Computed values

## alpha-Si3N4, interstitial Fe atom
r2SCAN with HSE06 band edges results
remark: a lower state may be missing; less sure for a partly filled d or f shell; an unsure finite-size correction; the carriers may be the host's own; a charge may not be stable; the host's gap may be too narrow
(3−/4−) CTL above the VBM: 5.66 eV
(3−/4−) CTL below the CBM: 0.47 eV

## amorphous InGaZnO_x (In/Ga/Zn molar ratio 1/1/2), O atom (bonded to 1 Ga and 2 Zn; 2.77 Å from the defect) at an O vacancy (charge 0; the missing O was bonded to 1 In, 1 Ga and 2 Zn; nearest metals Ga at 1.7 Å, Zn at 1.7 Å, In at 1.8 Å, Zn at 2.3 Å and In at 3.4 Å)
DFT (r2SCAN) results
remark: not checked against measurements; a learned potential made the glass; with the core hole its sign may differ
O 1s binding energy shift in the initial-state approximation, relative to the O mean in the pristine film: -0.23 eV
initial-state chemical shift of the O 1s XPS binding energy from the same atom's defect-free value: 0.00 eV

## gas-phase reaction Nb(NtBu)(NH2)3 → Nb(NtBu)(NH2)2 + NH2
a collision-limit estimate on ωB97M(2)//PBE0-D3(BJ) results
remark: not checked against measurements
common logarithm of an upper bound on the high-pressure-limit rate constant in s⁻¹ at 200 °C: -24.8
common logarithm of an upper bound on the high-pressure-limit rate constant in s⁻¹ at 300 °C: -17.2
common logarithm of an upper bound on the high-pressure-limit rate constant in s⁻¹ at 400 °C: -12.0

## bare Co(0001), surface Co atom (bonded to 9 Co, and to O of the adsorbate; 0.1 Å above the adsorbate-free surface's top heavy atom; one of 2 alike) beside intact adsorbed acetic acid, coverage 1.19 per nm²
RPBE ΔSCF on r2SCAN+rVV10 geometries results
remark: its calibration, in a metal, may not carry over; about the mean of a spin-split line
Co 2p3/2 XPS peak position on a Fermi-referenced binding-energy scale calibrated with one measured line: 778.06 eV

## diamond cubic Si in Fd-3m, #227, interstitial O atom, charge 0, C2 symmetry, atom: the defect's O, with 2 Si as neighbours
DFT (r2SCAN) results
maximum eigenvalue of the atom's 3×3 on-site Hessian block (all other atoms frozen): 64.3 eV/Å²
second-largest eigenvalue of the single-atom Hessian (all other atoms frozen): 1.19 eV/Å²
minimum principal value of the onsite force-constant tensor Φii (all other atoms clamped): 0.85 eV/Å²

## α-cristobalite SiO2(101) surface with 4.9 single silanol groups per nm², surface O atom (bonded to Si, and to La of the adsorbate; level with the adsorbate-free surface's top heavy atom) beside the adsorbed product of the step La-O-H* + HfCl4 → La-O-HfCl3* + HCl (earlier: LaCp3 binds at O-H and loses Cp as CpH, then H2O replaces the grafted group's Cp with OH, releasing CpH (twice)), 0.61 nm⁻² coverage
HSE06 ΔSCF on r2SCAN+rVV10 geometries results
remark: its lab check passed, but had no case like this; the product may have lower forms
O 1s binding energy (referenced to the vacuum level of the adsorbate-free surface, calibrated to one measured line): 535.87 eV
oxygen 1s core-electron binding energy shift (ΔCEBE) from the same level in the substrate: -2.08 eV

## elementary step AlBrI3* + * → AlI3* + Br* on Al3Ta(110) with Al termination
optB88-vdW//rev-vdW-DF2 results
remark: the same calculation in rev-vdW-DF2 missed its lab check; a bond is so stretched that an adsorbate may be little more than its pieces
Ea from the adsorbed reactant: 0.04 eV

## gas-phase reaction Al(CH3CH(CH2)CH3)2I → Al(CH3CH(CH2)CH3)2 + I
a collision-limit estimate on PBE0-D3(BJ) with Lindemann falloff results
remark: not checked against measurements
upper-limit log10 k (k in s⁻¹) at 300 °C with 100 Pa of N2 as bath gas: -16.1

## gas-phase dissociative electron attachment e⁻ + BCl2(dmp) → BCl(dmp) + Cl⁻, dmp: 3-dimethylaminopropyl
PBE0-D3(BJ)//ωB97X-D3(BJ) results
remark: not checked against measurements
thermochemical onset at 0 K: 1.44 eV

## clean (111) facet of Cu, reaction RuO4 → RuO3* + O* at a full inhibitor layer of butylphosphonic acid (bound by BuPO3H2 → PC4H10O3* + ½ H2; 5.4 per nm²), less one molecule per cell,, A = 1.48 nm² per cell
optB88-vdW//r2SCAN+rVV10 results
remark: not checked against measurements; from a constrained structure, not a true saddle; the inhibitors move aside, over an unknown barrier; the reference layer relaxed to a lower form; the top may be a constrained point on the way into the layer
ETS relative to the separated reactants: -0.08 eV
inhibitor-induced shift in transition-state energy (inhibited minus uninhibited surface, each at its best site): 1.82 eV

## Au in Fm-3m, Cd on Au's site
DFT (r2SCAN) results
remark: the same calculation in PBEsol missed its lab check
triply degenerate eigenvalue of the elastic dipole tensor (> 0 for dilatation of the crystal): 1.7 eV

## amorphous InGaZnO_x (In/Ga/Zn molar ratio 2/1/3), In atom (bonded to 5 O; 2.61 Å from the defect) at an O vacancy holding one H (charge +1; as H on metal; the missing O was bonded to 1 In, 2 Ga and 1 Zn; nearest metals Ga at 1.8 Å, Zn at 2.0 Å, Ga at 2.3 Å, In at 2.6 Å and In at 3.3 Å)
HSE06 on r2SCAN geometries results
remark: such values missed their lab check, which had only other elements; a learned potential made the glass
nuclear quadrupole interaction constant C_Q(¹¹⁵In): 268 MHz

## SiHCl2* → SiCl2* + H* on the Si-terminated C54-TiSi2(111) surface
r2SCAN+rVV10//rev-vdW-DF2 results
remark: the same calculation in rev-vdW-DF2 missed its lab check
Ea from the adsorbed reactant: 0.29 eV

## vacancy-compensated Co-doped Pca2₁ ZrO2, Co on 9.38% of cation sites and vacancies on 4.69% of O sites, fully relaxed (zero stress), one Zr29Co3O61 SQS realization, single ferroelectric domain, Voigt axes 1 ∥ long lattice vector and 3 ∥ P counted from fluorite
r2SCAN+rVV10 results
clamped-ion piezoelectric coefficient e33: 0.45 C m⁻²
internal-strain part of the piezoelectric stress constant e33: -1.21 C m⁻²
C33 (clamped-ion): 402 GPa

## freestanding (111)-oriented Hf0.5Zr0.5O2 thin film 5 cation layers thick, cut from the ferroelectric orthorhombic Pca2_1 phase, Ps along c, interleaved Hf and Zr atomic layers, double-sided H2O adsorption, 2 per side per 45 Å² cell
one-shot HSE06 on r2SCAN+rVV10 orbitals and geometries results
remark: this method missed its lab check; sensitive to the arrangement of H; the k-mesh can miss a band edge
ionisation energy from the bulk band edge (polarisation's positive face): 7.24 eV
ionisation energy I from bulk Ev at the surface with negative bound charge: 8.67 eV

## reaction Ru(cymene)(tmm)(g) + 28/3 HCHO(g) → Ru(s) + 7 C2H2(g) + 28/3 CO(g) + 37/3 H2(g), cymene: p-cymene, tmm: trimethylenemethane
r2SCAN+rVV10//rev-vdW-DF2 results
remark: this method missed its lab check, putting depositions too far uphill
ΔE_elec of reaction: 22.59 eV
free energy of reaction, ΔGr, at 200 °C and a partial pressure of 1 bar for each gas: 7.47 eV
free energy of reaction, ΔGr, at 300 °C and a partial pressure of 1 bar for each gas: 4.91 eV
free energy of reaction, ΔGr, at 400 °C and a partial pressure of 1 bar for each gas: 2.33 eV

## InGaZnO4 with an amorphous structure, In atom (bonded to 5 O at 2.06 to 2.25 Å), defect-free quenched configuration #4
HSE06 on r2SCAN geometries results
remark: such values missed their lab check, which had only other elements; a learned potential made the glass
nuclear quadrupole interaction constant C_Q(¹¹⁵In): -183 MHz

## gaseous Sb(vinyl)⁺, doublet, cation of: vinylantimony
ωB97X-D3(BJ) results
antimony–carbon distance (centre to ligand): 2.044 Å

## reaction of Si(NH2)3–NHBH2 (model compound for SiBN) with HF and the H3O⁺ ion that cleaves the Si–N linkage in water, reactants plus 3 explicit H2O, preformed etchant complex conc. 1 M, associative mechanism
B3LYP-D4/C-PCM results
remark: this method missed its lab check; probably overstates the barrier, as another protonated group would leave first; ωB97M-V's Si-N barriers are far below those from measured etch rates
Gibbs free energy increase at 25 °C between the two points that define the ωB97M-V barrier: 113.8 kJ/mol

## gas-phase reaction Si2H6 + HF → SiH2(SiH3)F + H2
ωB97M-V//PBE0-D3(BJ) results
ΔH_rxn at 298 K: -103.5 kJ/mol
reaction Gibbs free energy at 298 K and 1 bar: -101 kJ/mol
reaction Gibbs free energy at 500 K and 1 bar: -100 kJ/mol
reaction Gibbs free energy at 700 K and 1 bar: -99 kJ/mol

## polar Pca2₁ phase of ZrO2 with 12.5 cat.% Te, fully relaxed (zero stress), one Zr28Te4O64 SQS realization, single ferroelectric domain, Voigt axes 1 ∥ long lattice vector and 3 ∥ P counted from fluorite
hybrid DFT (HSE06) results
remark: not checked against measurements
piezoelectric tensor element e33: -0.69 C m⁻²
piezoelectric tensor element e31: -1.81 C m⁻²
piezoelectric tensor element e32: -1.17 C m⁻²
piezoelectric tensor element e15: -0.63 C m⁻²
piezoelectric tensor element e24: 0.70 C m⁻²

## N in place of one Si atom 2.6 Å below the Si-terminated MnP-type RhSi(011) surface, axes b < a < c, N relaxes off the site
RPBE on rescaled rev-vdW-DF2 geometries results
remark: the same calculation in rev-vdW-DF2 missed its lab check on pure metals; a whole plane shifted sideways, so it may depend on the slab's size
substitutional incorporation energy (N source: gaseous NH3 minus 3/2 H2, Si sink: crystalline Si): 4.93 eV
E_seg (vs. equivalent site 4.2 Å deep, negative when this site is preferred): 0.01 eV

## polar Pca2₁ phase of Hf0.5Zr0.5O2 with 9.38 cat.% Ge, fully relaxed Zr15Hf14Ge3O64 supercell, one special quasi-random structure
r2SCAN+rVV10 results
remark: not checked against measurements; uncertain, as one strain is very soft
Hill bulk modulus, BH: 192 GPa
Hill-averaged shear modulus: 89 GPa

## the reaction N2* → 2 N* on Ni/Si-terminated NiSi(010) (axes b < a < c)
rev-vdW-DF2 results
remark: this method missed its lab check; a much lower path may exist
Ea from the adsorbed reactant: 1.57 eV
apparent activation energy relative to the gas-phase reactant: 1.22 eV

## gas-phase reaction CH2CNH → CH2CN + H
ωB97M-V//PBE0-D3(BJ) results
ΔrH(298 K): 300.2 kJ/mol

## Rh(SiH3)(CO)2⁻ formation through loss of neutral CO in DEA to gaseous Rh(SiH3)(CO)3
B2GP-PLYP-D3(BJ)//ωB97X-D3(BJ) results
remark: not checked against measurements
thermochemical onset at 0 K: -0.23 eV

## SiC in F-43m, #216, [111] tensile deformation with full transverse and shear relaxation
DFT (r2SCAN) results
Si-C bond length (most elongated bond of this type) under a tensile strain of 0%: 1.886 Å
Si-C bond length (most elongated bond of this type) under a tensile strain of 1%: 1.900 Å
Si-C bond length (most elongated bond of this type) under a tensile strain of 2.5%: 1.923 Å
Si-C bond length (most elongated bond of this type) under a tensile strain of 5%: 1.966 Å
Si-C bond length (most elongated bond of this type) under a tensile strain of 7.5%: 2.015 Å
Si-C bond length (most elongated bond of this type) under a tensile strain of 10%: 2.073 Å

## reaction ZrOF(g) + e⁻ → ZrF⁺(g) + O(g) + 2e⁻
ωB97M-V//ωB97X-D3(BJ) results
remark: not checked against measurements
thermochemical onset at 0 K: 14.29 eV

## CH3C(O)CC(CH3)O adsorbed on Ir(111)
r2SCAN+rVV10//rev-vdW-DF2 results
remark: the same calculation in rev-vdW-DF2 missed its lab check
formation energy relative to CH4(g), H2O(g) and H2(g): 4.67 eV

## CuAl2 in I4/mcm, #140, vacancy-mediated migration of Ge, Al-site species + V_Al pair, chemical-potential range cut off by elemental precipitation or spontaneous vacancies, stability against other compounds not imposed
optB86b-vdW on r2SCAN geometries results
remark: the same calculation in r2SCAN missed its lab check; diffusion in real samples may be far faster
activation energy for diffusion including vacancy formation in the copper-rich limit: 1.66 eV
activation energy for diffusion including vacancy formation in the aluminum-rich limit: 1.90 eV

## the gas-phase reaction Zn(NEtMe)2 → Zn(NEtMe) + NEtMe
a collision-limit estimate on ωB97M-V//PBE0-D3(BJ) results
remark: not checked against measurements
common logarithm of an upper bound on the high-pressure-limit rate constant in s⁻¹ at 200 °C: -12.5
common logarithm of an upper bound on the high-pressure-limit rate constant in s⁻¹ at 300 °C: -6.7
common logarithm of an upper bound on the high-pressure-limit rate constant in s⁻¹ at 400 °C: -2.7

## B-Ta2O5, interstitial Pd atom
DD-RSH-CAM results
remark: a lower state may be missing; less sure for a partly filled d or f shell; this method missed its lab check
(2+/1+) CTL above the VBM: 3.41 eV
(2+/1+) CTL below the CBM: 2.24 eV
(1+/0) CTL above the VBM: 3.90 eV
(1+/0) CTL below the CBM: 1.75 eV